HSE run on bixbyite indium oxide in Ia-3, complex formed by an indium vacancy and substitutional nitrogen on the oxygen site (V_{In}–N_{O}), charge 0, spin 1, on the In site with 6 O at a mean 2.19 Å, about C1 symmetry, nucleus: In with 6 O at 2.12 to 2.22 Å, 4.91 Å from the atom with the most spin finished: quadrupole coupling eQVzz/h of ¹¹⁵In = -108 MHz, field-gradient asymmetry η = 0.73, net spin on the atom (in its Voronoi cell) = 0.001 electrons, net p spin on the atom (in its PAW sphere) = 0.001 electrons